First-principles data

We ran MS1 on tetragonal HfAu$_{4}$ (I4/m) (remark: doubtful: it includes the strain energy of another functional's geometry) and found that its formation energy is -0.51 eV per atom.

We ran r2SCAN+D3(BJ) on monoclinic TiSnS$_{2}$Se$_{2}$ (Cm) ([010] axis strained uniaxially by -0.8%) and found that its longest distance from Sn to its first shell of neighbours is 2.699 Å and its mean transverse strain is 0.239 %.

When hexagonal LiVTe$_{2}$ (P6$_{3}$/mmc) is calculated with PET-MAD-S 1.6 (machine-learned potential), the volume is 21.5 Å³ per atom.

We ran r2SCAN-L on monoclinic C$_{14}$H$_{12}$F$_{4}$At$_{2}$N$_{2}$ (P2$_{1}$/c) (remark: doubtful) and found that its hole mass (harmonic mean over directions) is 4.990 m_e.